Calculated properties

| formula | space group | functional | result |
|---|---|---|---|
| titanium nickel silicide TiNi2Si3 | I4/mmm | r²SCAN | per-atom electron population of the occupied Ti(3d) states 2.9; titanium 3d band centre (filled states only, Fermi level at zero) -1.97 eV; per-atom electron population of the occupied Ni(3d) states 8.9; nickel 3d band centre (filled states only, Fermi level at zero) -3.02 eV; per-atom electron population of the occupied Si(3p) states 3.0; silicon 3p band centre (filled states only, Fermi level at zero) -4.46 eV |
| C8H9NO9Zn | P-1 | r²SCAN+rVV10 | per-atom electron population of the occupied N(2p) states 1.8; normalized first moment of the occupied N 2p projected density of states about the VBM -7.68 eV; per-atom electron population of the occupied H(1s) states 0.5; normalized first moment of the occupied H 1s projected density of states about the VBM -6.28 eV; per-atom electron population of the occupied Zn(3d) states 10; normalized first moment of the occupied Zn 3d projected density of states about the VBM -3.49 eV |
| barium manganese nitride Ba2MnN3 | Cmce | r²SCAN | per-atom electron population of the occupied Ba(5p) states 5.9; normalized first moment of the occupied Ba 5p projected density of states about the VBM -13.20 eV; per-atom electron population of the occupied Mn(3d) states 5.1; normalized first moment of the occupied Mn 3d projected density of states about the VBM -4.02 eV; per-atom electron population of the occupied N(2p) states 4.3; normalized first moment of the occupied N 2p projected density of states about the VBM -3.27 eV |
| MgGa2F6 | C2/c | r²SCAN | per-atom electron population of the occupied Ga(4s) states 0.8; normalized first moment of the occupied Ga 4s projected density of states about the VBM -4.44 eV; per-atom electron population of the occupied Ga(4p) states 0.9; normalized first moment of the occupied Ga 4p projected density of states about the VBM -3.16 eV; per-atom electron population of the occupied F(2p) states 5.6; normalized first moment of the occupied F 2p projected density of states about the VBM -3.74 eV |
| ordered CrTeBr0.5Cl0.5 | Pmm2 | r²SCAN+rVV10 | per-atom electron population of the occupied Cr(3d) states 4.8; chromium 3d band centre (filled states only, Fermi level at zero) -2.30 eV; per-atom electron population of the occupied Te(5s) states 1.8; tellurium 5s band centre (filled states only, Fermi level at zero) -11.19 eV; per-atom electron population of the occupied Te(5p) states 4.4; tellurium 5p band centre (filled states only, Fermi level at zero) -2.76 eV |
| francium rubidium palladium fluoride FrRb2PdF5 | P4/mbm | r²SCAN | per-atom electron population of the occupied Rb(4p) states 6.0; normalized first moment of the occupied Rb 4p projected density of states about the VBM -8.41 eV; per-atom electron population of the occupied Pd(4d) states 8.4; normalized first moment of the occupied Pd 4d projected density of states about the VBM -1.09 eV; per-atom electron population of the occupied F(2p) states 5.7; normalized first moment of the occupied F 2p projected density of states about the VBM -2.72 eV |
| cesium potassium mercury chloride Cs2KHgCl5 | Cmc21 | r²SCAN+rVV10 | per-atom electron population of the occupied Cs(5p) states 6.0; normalized first moment of the occupied Cs 5p projected density of states about the VBM -5.98 eV; per-atom electron population of the occupied K(3p) states 6.0; normalized first moment of the occupied K 3p projected density of states about the VBM -11.24 eV; per-atom electron population of the occupied Hg(5d) states 10; normalized first moment of the occupied Hg 5d projected density of states about the VBM -5.12 eV |
| Ca8PtIn2 intermetallic | C2/m | r²SCAN | per-atom electron population of the occupied Pt(5d) states 9.5; platinum 5d band centre (filled states only, Fermi level at zero) -2.93 eV; per-atom electron population of the occupied In(5s) states 1.7; indium 5s band centre (filled states only, Fermi level at zero) -5.17 eV; per-atom electron population of the occupied In(5p) states 3.9; indium 5p band centre (filled states only, Fermi level at zero) -1.10 eV |